DFT results

r²SCAN gives Nb6CuGa in Pm-3 a ħω_p (intraband, unscreened) of 4.06 eV, a lowest plasmon excitation energy of 19.59 eV, a LSPR quality factor −ε′/ε″ (λ = 633 nm) of 0.31, a solar-weighted absorptance of an optically thick sample of 33 %, a daylight transmittance of a 10 nm film of 17 % and an average interband contribution to Im(ε) in the 800–2500 nm range of 57.
r²SCAN+rVV10 shifted to the HSE06 gap predicts that TlInCl4 in I41/amd has a n<sub>∞</sub> of 1.76, a high-frequency dielectric constant ε<sub>∞</sub> of 3.10, a refractive index at 589 nm of 1.81, a long-wavelength refractive-index anisotropy of 0.011, an optical birefringence at 589 nm of 0.007 and an Abbe value of 24.
r²SCAN+rVV10 shifted to the HSE06 gap gives CmSI in R-3m, No. 166 a n(E ⊥ c) at 589 nm of 2.42 and a real part of the refractive index for E ∥ c at 589 nm of 2.36.
r²SCAN predicts that Ni<sub>3</sub>C (nickel carbide) in P6<sub>3</sub>22, No. 182 has an average partial charge on nickel by Bader partitioning of 0.31 e and an average partial charge on carbon by Bader partitioning of -0.92 e.
HSE predicts that Ni<sub>3</sub>O<sub>6</sub>Pd in R3, No. 146 has a largest unsigned sphere-projected magnetic moment among nickel sites of 1.67 μ_B.
r²SCAN+rVV10 predicts that H<sub>3</sub>INNa in P2<sub>1</sub>/m, No. 11 has a number of electrons in occupied 2p states per N atom of 4.4, a mean energy of the filled nitrogen 2p states measured from the valence band edge of -4.53 eV, a number of electrons in occupied 1s states per H atom of 0.5, a mean energy of the filled hydrogen 1s states measured from the valence band edge of -6.23 eV, a number of electrons in occupied 5p states per I atom of 5.7 and a mean energy of the filled iodine 5p states measured from the valence band edge of -0.81 eV.
r²SCAN+rVV10 predicts that PdSbSr in P-6m2, No. 187 has a minimum Pd–Sb interatomic distance of 2.62 Å and a minimum Sr–Pd interatomic distance of 3.45 Å.
r²SCAN+rVV10 predicts that C14H12CdN8S2 in P-1 has a CB effective mass m<sub>n</sub>* within the layers of 7.2 m_0, a conduction-band density-of-states effective mass of 8.1 m_0, a CB effective density of states at 300 K of 5.8e+20 cm^-3, a CB1–CB2 separation of 0.69 eV, an effective mass of a hole (m*<sub>h</sub>) of 49 m_0 and an in-plane hole effective mass of 35 m_0.
r²SCAN gives CuIrMg<sub>2</sub>O<sub>6</sub> in P2<sub>1</sub>/c, No. 14 a modulus of the Cu atomic spin moment with SO coupling of 0.32 μ_B and a modulus of the Ir atomic spin moment with SO coupling of 0.82 μ_B.
r²SCAN shifted to the HSE06 gap predicts that Ba2Nb2O7 in Cmc21 has an energy at which direct absorption first reaches 1 per micrometre of 4.79 eV, a calculated absorption onset energy minus bandgap of 0.54 eV, an energy at which direct absorption first reaches 10 per micrometre of 4.93 eV, an α at 589 nm (direct transitions only) of 0.00 per μm and a maximum theoretical PV efficiency for a 0.5-micrometer-thick absorber (direct absorption only) of 0.0 %.
HSE predicts that F<sub>7</sub>GeYb in P2<sub>1</sub>, No. 4 has a calculated smallest valence-to-conduction band separation at the same k-point of 6.27 eV.
r²SCAN gives Al<sub>3</sub>MgZn<sub>3</sub> in P6<sub>3</sub>/m, No. 176 a L* of 95, an a* of 0.00, a colour coordinate b* of 0.00 and a chroma C* of 0.00.